CoMo2P (#38), fixed Ta2CoP cell by DFT-PBEsol -> DOS within ~0.2 eV of E_F 0.394 states/eV per atom, average band velocity magnitude at E_F 2.255 10⁵ m/s, isotropically averaged Drude plasma energy 1.974 eV, orientation-averaged ρλ product 41.92 10⁻¹⁶ Ω m²
C3NbSi2 (#156) by EV93 -> DOS within ~0.2 eV of E_F 0.477 states/eV per atom, isotropically averaged Drude plasma energy 2.755 eV, in-plane Drude plasma frequency 2.864 eV, ħω_p,c 2.523 eV, orientation-averaged ρλ product 16.09 10⁻¹⁶ Ω m², basal-plane ρλ 15.40 10⁻¹⁶ Ω m²
InRu3Si2 (#123) by optB88-vdW -> DOS within ~0.2 eV of E_F 0.508 states/eV per atom
FeMn2Sn (#123) by DFT (LDA) -> DOS within ~0.2 eV of E_F 0.827 states/eV per atom, average band velocity magnitude at E_F 2.286 10⁵ m/s, spin polarization near the Fermi level 17.05 %, highest spin magnetic moment among all atomic sites 1.998 μB
CoSi (R-3m) by HSE12s -> DOS within ~0.2 eV of E_F 0.369 states/eV per atom, average band velocity magnitude at E_F 6.430 10⁵ m/s
In2SY2 (#166), (0001) biaxial strain, ε = -1% by DFT (r2SCAN) -> DOS within ~0.2 eV of E_F 0.569 states/eV per atom, elastic strain energy 1.419 meV per atom, direction-averaged in-plane stress σ_ip (positive for tension) -0.893 GPa
Al2IrPt (#47) by DFT (r2SCAN) -> DOS within ~0.2 eV of E_F 0.238 states/eV per atom, average band velocity magnitude at E_F 9.297 10⁵ m/s, isotropically averaged Drude plasma energy 6.747 eV, orientation-averaged ρλ product 11.51 10⁻¹⁶ Ω m²
IrSi2 (P-62m), on the lattice of IrGa2 by DFT (r2SCAN) -> DOS within ~0.2 eV of E_F 0.582 states/eV per atom